Simulation summary

1. MgGaSnS4 (Imma): r²SCAN Ga quadrupolar coupling magnitude 13.1 MHz, Ga NQR frequency ν_NQR (highest line) 7.08 MHz, Vzz(Sn) -1.75 ×10²¹ V/m², quadrupole asymmetry parameter for tin 0.36
2. HfBi (Pmmn): r2SCAN+rVV10 Bi quadrupolar coupling magnitude 407 MHz, Bi NQR frequency ν_NQR (highest line) 63.9 MHz
3. CrCs₂IF₆ (I4/mmm, #139): r2SCAN+U Cr quadrupolar coupling magnitude 35.3 MHz, Cr NQR frequency ν_NQR (highest line) 17.7 MHz, Vzz(I) 240 ×10²¹ V/m², quadrupole asymmetry parameter for iodine 0.00, I quadrupolar coupling magnitude 4000 MHz, I NQR frequency ν_NQR (highest line) 1200 MHz
4. C₁₆H₁₂ClFO₂S (P1̄, #2): r2SCAN+rVV10 Cl quadrupolar coupling magnitude 68.5 MHz, Cl NQR frequency ν_NQR (highest line) 34.3 MHz, Vzz(F) 27.1 ×10²¹ V/m², quadrupole asymmetry parameter for fluorine 0.18
5. BiZnO2F (P21/m): r2SCAN+rVV10 Zn quadrupolar coupling magnitude 10.1 MHz, Zn NQR frequency ν_NQR (highest line) 2.99 MHz, Vzz(F) 5.38 ×10²¹ V/m², quadrupole asymmetry parameter for fluorine 0.47
6. KNa2Tl3Br6 (C2/m): r2SCAN+rVV10 Na quadrupolar coupling magnitude 0.686 MHz, Na NQR frequency ν_NQR (highest line) 0.361 MHz
7. CuSc₄S₂ (Cmcm, #63): r²SCAN S quadrupolar coupling magnitude 0.241 MHz, S NQR frequency ν_NQR (highest line) 0.122 MHz
8. CaAl₂SiO₈H₄ (I4₁/a, #88): r²SCAN Al quadrupolar coupling magnitude 2.81 MHz, Al NQR frequency ν_NQR (highest line) 0.829 MHz, Vzz(H) 4.30 ×10²¹ V/m², quadrupole asymmetry parameter for hydrogen 0.03, H quadrupolar coupling magnitude 0.297 MHz, H NQR frequency ν_NQR (highest line) 0.225 MHz
9. BiY₆Sb₂Te₃ (C2/m, #12): r2SCAN+rVV10 Sb quadrupolar coupling magnitude 19.6 MHz, Sb NQR frequency ν_NQR (highest line) 5.89 MHz
10. ThNa₂GeS₄ (P2/m, #10): r²SCAN Ge quadrupolar coupling magnitude 7.46 MHz, Ge NQR frequency ν_NQR (highest line) 1.24 MHz
11. Ca3NiIn3Si2 (P-62m): r²SCAN Ni quadrupolar coupling magnitude 20.2 MHz, Ni NQR frequency ν_NQR (highest line) 10.1 MHz, Vzz(In) -8.53 ×10²¹ V/m², quadrupole asymmetry parameter for indium 0.19, In quadrupolar coupling magnitude 159 MHz, In NQR frequency ν_NQR (highest line) 26.4 MHz
12. AgMgCa (Cmcm, #63): r²SCAN Mg quadrupolar coupling magnitude 6.58 MHz, Mg NQR frequency ν_NQR (highest line) 1.97 MHz, Vzz(Ag) 4.23 ×10²¹ V/m², quadrupole asymmetry parameter for silver 0.05
13. Al₂IrNiCo₂Mn₂ (P4̄m2, #115): r²SCAN Ni quadrupolar coupling magnitude 0.218 MHz, Ni NQR frequency ν_NQR (highest line) 0.109 MHz, Vzz(Al) 0.90 ×10²¹ V/m², quadrupole asymmetry parameter for aluminum 0.77, Al quadrupolar coupling magnitude 3.20 MHz, Al NQR frequency ν_NQR (highest line) 0.879 MHz
14. K2SrCr2O8 (R-3m): r²SCAN Sr quadrupolar coupling magnitude 82.0 MHz, Sr NQR frequency ν_NQR (highest line) 13.7 MHz, Vzz(Cr) 0.73 ×10²¹ V/m², quadrupole asymmetry parameter for chromium 0.00, Cr quadrupolar coupling magnitude 2.64 MHz, Cr NQR frequency ν_NQR (highest line) 1.32 MHz
15. TiMn₇Ca₇SrO₂₂ (Cm, #8): r2SCAN+U Ti quadrupolar coupling magnitude 38.5 MHz, Ti NQR frequency ν_NQR (highest line) 8.24 MHz
16. Tl₂LiRbSe₂ (Pmc2₁, #26): r2SCAN+rVV10 Li quadrupolar coupling magnitude 0.253 MHz, Li NQR frequency ν_NQR (highest line) 0.127 MHz
17. PuCuKSe₃ (Cmcm, #63): r2SCAN+rVV10 Cu quadrupolar coupling magnitude 1.49 MHz, Cu NQR frequency ν_NQR (highest line) 0.859 MHz
18. CoNiO₃ (P1̄, #2): r2SCAN+U Co quadrupolar coupling magnitude 153 MHz, Co NQR frequency ν_NQR (highest line) 32.8 MHz
19. GaPt₂Sc₂ (Immm, #71): r²SCAN Ga quadrupolar coupling magnitude 47.8 MHz, Ga NQR frequency ν_NQR (highest line) 25.3 MHz
20. ZrCu₂Se₂S (C2/m, #12): r²SCAN S quadrupolar coupling magnitude 8.15 MHz, S NQR frequency ν_NQR (highest line) 4.35 MHz
21. Li3Sr2C6O6N6F (P63/m): r²SCAN O quadrupolar coupling magnitude 7.61 MHz, O NQR frequency ν_NQR (highest line) 2.03 MHz, Vzz(N) 5.30 ×10²¹ V/m², quadrupole asymmetry parameter for nitrogen 0.90, N quadrupolar coupling magnitude 2.62 MHz, N NQR frequency ν_NQR (highest line) 2.55 MHz
22. K₂MnP₂O₈ (P3̄, #147): r2SCAN+U Mn quadrupolar coupling magnitude 4.79 MHz, Mn NQR frequency ν_NQR (highest line) 1.44 MHz, Vzz(P) -2.19 ×10²¹ V/m², quadrupole asymmetry parameter for phosphorus 0.00
23. Mn₂CaRbI₈ (P3̄, #147): r2SCAN+U+rVV10 Ca quadrupolar coupling magnitude 0.425 MHz, Ca NQR frequency ν_NQR (highest line) 0.091 MHz, Vzz(Mn) -0.56 ×10²¹ V/m², quadrupole asymmetry parameter for manganese 0.00, Mn quadrupolar coupling magnitude 4.44 MHz, Mn NQR frequency ν_NQR (highest line) 1.33 MHz
24. Ga₂LiRbBr₈ (R3̄, #148): r2SCAN+rVV10 Li quadrupolar coupling magnitude 0.0090 MHz, Li NQR frequency ν_NQR (highest line) 0.0045 MHz, Vzz(Ga) -0.31 ×10²¹ V/m², quadrupole asymmetry parameter for gallium 0.00, Ga quadrupolar coupling magnitude 1.29 MHz, Ga NQR frequency ν_NQR (highest line) 0.644 MHz
25. AuCuCoLa₂ (Cmcm, #63): r²SCAN Co quadrupolar coupling magnitude 10.8 MHz, Co NQR frequency ν_NQR (highest line) 2.28 MHz, Vzz(Cu) 4.78 ×10²¹ V/m², quadrupole asymmetry parameter for copper 0.12, Cu quadrupolar coupling magnitude 25.4 MHz, Cu NQR frequency ν_NQR (highest line) 12.8 MHz
26. K2ThCl8 (C2/m): r2SCAN+rVV10 Th quadrupolar coupling magnitude 738 MHz, Th NQR frequency ν_NQR (highest line) 199 MHz
27. Zn₈Pd₄Sr (I4/mmm, #139): r²SCAN Pd quadrupolar coupling magnitude 126 MHz, Pd NQR frequency ν_NQR (highest line) 37.2 MHz
28. Ga₃In₃Mg₄ (I4̄3d, #220): r²SCAN In quadrupolar coupling magnitude 104 MHz, In NQR frequency ν_NQR (highest line) 17.4 MHz, Vzz(Ga) -5.23 ×10²¹ V/m², quadrupole asymmetry parameter for gallium 0.00, Ga quadrupolar coupling magnitude 21.6 MHz, Ga NQR frequency ν_NQR (highest line) 10.8 MHz
29. C₃H₉IN₆O (P1̄, #2): r2SCAN+rVV10 I quadrupolar coupling magnitude 102 MHz, I NQR frequency ν_NQR (highest line) 28.7 MHz
30. Bi₆Rh₇La₄ (Im3̄m, #229): r²SCAN Bi quadrupolar coupling magnitude 285 MHz, Bi NQR frequency ν_NQR (highest line) 47.6 MHz
31. C₁₆H₂₆Cl₂N₂O₁₆ (P1̄, #2): r2SCAN+rVV10 Cl quadrupolar coupling magnitude 1.73 MHz, Cl NQR frequency ν_NQR (highest line) 0.998 MHz
32. Fe2WAl (P4/mmm): r²SCAN Al quadrupolar coupling magnitude 2.64 MHz, Al NQR frequency ν_NQR (highest line) 0.791 MHz